DFT results

Si (Fd-3m), cleavage through a sheet of interstitial Cu in the (111) plane, 1.95 Cu per nm² or 1 per 4 primitive cells of the plane, neutral cell, cut between atomic planes 2.36 Å apart; HSE06 on r2SCAN geometries (remark: not checked against measurements; may depend on the slab's thickness; less certain, as the guest may lift the face's reconstruction); E<sub>seg</sub> per Cu atom (bulk → relaxed cleavage surface, negative values weaken cohesion) -1.54 eV; relative change in relaxed work of separation with respect to the pure crystal -15.7 %